Calculated properties

When B2 OsTi is calculated with BEEF-vdW, the heat of formation is -0.71 eV atom⁻¹.

When cubic TiCu3LiS4 [P-43m] is calculated with SCAN, the heat of formation is -0.97 eV atom⁻¹.

When hexagonal disodium peroxide [P-62m] is calculated with rVV10, the heat of formation is -1.25 eV atom⁻¹. When it is measured, the formation enthalpy is -510.9 kJ/mol (298 K).

We ran PET-OMat (a learned potential that was trained on PBE), at its own relaxed structure and not DFT's on orthorhombic Au3Tm [Pmmn] and found that its heat of formation is -0.74 eV atom⁻¹.